Calculated properties

compound, space group, functional, remark, calculated band gap [eV]
HfBr, "R-3m, no. 166", r2SCAN+D4, without spin-orbit coupling, 0.00